r²SCAN run on Nb2MoGa2 (P4/mbm, tetragonal), (100) surface, 6.7 Å film finished: vacuum work function = 4.30 eV